Simulation summary

crystal & symmetry & theory & energy per unit area required to peel a layer from the bulk [meV/Å^2] \\
\hline
Ta13S27 & R3 & r²SCAN+rVV10 & 13.9 \\